crystal  symmetry  functional  result
monoclinic Ca2GaC2N5  P21  r2SCAN meta-GGA  calculated density 2.98 g/cc; energy above the convex hull of competing phases 95 meV atom⁻¹; E_coh per atom 5.47 eV per atom
orthorhombic Ba4CuO4 (barium copper oxide)  Cmc21  r2SCAN meta-GGA  calculated density 6.13 g/cc; energy above the convex hull of competing phases 43 meV atom⁻¹; E_coh per atom 5.01 eV per atom; DOS at the Fermi level 0.02 per eV per atom
rhombohedral Al2CuSbO6  R3  r2SCAN+rVV10  calculated density 5.69 g/cc; energy above the convex hull of competing phases 148 meV atom⁻¹; E_coh per atom 5.36 eV per atom
monoclinic AgGeSiTe4  C2/m  r2SCAN+rVV10  calculated density 5.50 g/cc; energy above the convex hull of competing phases 30 meV atom⁻¹; E_coh per atom 3.20 eV per atom; DOS at the Fermi level 0.14 per eV per atom